Computed values

HSE06 run on CaPtGa in P-6m2, no. 187, Vac_Pt^{×} defect, 36-atom cell, from the pure elements (remark: doubtful: it includes the strain energy of another functional's geometry) finished: E_f = 2.29 eV
r²SCAN run on W2Si in I4/mcm, no. 140, Vac_W^{×} defect, 24-atom cell, Si-rich finished: E_f = 1.60 eV
HSE06 run on YSc5N6 in P4/mmm, no. 123, Y_Sc^{×} defect (site 3 of 3), 48-atom cell, from the pure elements finished: E_f = 0.91 eV
r²SCAN run on MgCoNi2N in P4/mmm, neutral Co vacancy, 30-atom cell, from the pure elements finished: E_f = 0.61 eV
PET-MAD-S 1.6 (machine-learned potential) run on ZrTaC2 in P3m1, no. 156, Vac_Zr^{×} defect (site 3 of 3), 36-atom cell, from the pure elements finished: E_f = 7.68 eV
PBEsol run on Ga5AlN6 in Pmm2, neutral Ga vacancy (site 2 of 3), 48-atom cell, from the pure elements finished: E_f = 7.56 eV
r²SCAN+SOC run on Ta2MoZn in P4/mmm, no. 123, Zn_Ta^{×} defect, 32-atom cell, from the pure elements finished: E_f = 1.14 eV
r²SCAN run on TiNbZn4 in F-43m, no. 216, B_i^{×} defect, 24-atom cell, from the pure elements finished: E_f = 1.22 eV
PBEsol run on Fr2NbF6 in P-3m1, no. 164, Fr_i^{×} defect, 27-atom cell, from the pure elements finished: E_f = 2.53 eV
r²SCAN run on CdZnS2 in Pmm2, no. 25, Vac_Zn^{×} defect (site 1 of 2), 24-atom cell, from the pure elements finished: E_f = 4.57 eV
PET-OMAD-S (machine-learned potential) run on MgHfRhGa in F-43m, neutral Hf vacancy, 32-atom cell, from the pure elements finished: E_f = 1.42 eV
SCAN run on Cs4SSe in R-3m, neutral Se-on-S antisite, 24-atom cell, from the pure elements (remark: doubtful: it includes the strain energy of another functional's geometry) finished: E_f = -0.08 eV
TM run on Ba6RhPd in C2/m, neutral Ba vacancy (site 1 of 2), 32-atom cell, from the pure elements (remark: doubtful: it includes the strain energy of another functional's geometry) finished: E_f = 2.10 eV
PBEsol run on RbGeO6I in P312, neutral He interstitial, 27-atom cell, from the pure elements finished: E_f = 0.13 eV
r²SCAN run on BaPbTi2O6 in Amm2, no. 38, Vac_O^{×} defect (site 4 of 4), 30-atom cell, from the pure elements finished: E_f = 5.59 eV
r²SCAN run on In4Ga2PAs5 in Pmm2, no. 25, Vac_As^{×} defect (site 5 of 5), 24-atom cell, from the pure elements (remark: doubtful: it includes the strain energy of another functional's geometry) finished: E_f = 2.71 eV
BLYP+D3 run on Rb2GeCl4Br2 in I4/mmm, no. 139, Vac_Ge^{×} defect, 36-atom cell, from the pure elements (remark: doubtful: it includes the strain energy of another functional's geometry) finished: E_f = 5.66 eV
r²SCAN+rVV10 run on YCu6Ge2 in P4/mmm, no. 123, Vac_Cu^{×} defect (14-fold site), 36-atom cell, from the pure elements finished: E_f = 0.94 eV
LDA run on CaScPt2Al in I-4m2, no. 119, Ca_Sc^{×} defect, 45-atom cell, from the pure elements (remark: doubtful: it includes the strain energy of another functional's geometry) finished: E_f = 1.02 eV
MS-B86bl run on ScRhGaAl4 in P4/mmm, no. 123, Ga_i^{×} defect, 28-atom cell, from the pure elements (remark: doubtful: it includes the strain energy of another functional's geometry) finished: E_f = 1.63 eV
LDA run on HfVBr6 in P-31m, no. 162, Hf_i^{×} defect, 24-atom cell, from the pure elements (remark: doubtful: it includes the strain energy of another functional's geometry) finished: E_f = 1.39 eV
r²SCAN+rVV10 run on Pd7ZnAs2Te2 in I4/mmm, no. 139, Vac_Pd^{×} defect (10-fold site), 24-atom cell, from the pure elements finished: E_f = 1.66 eV
PET-OMat-S (machine-learned potential) run on SnGe12Si3 in P3m1, no. 156, Vac_Ge^{×} defect (site 5 of 12), 64-atom cell, from the pure elements finished: E_f = 2.48 eV
PBEsol run on MgMo2Si2 in P4/mbm, no. 127, Mg_Mo^{×} defect, 30-atom cell, from the pure elements finished: E_f = 2.02 eV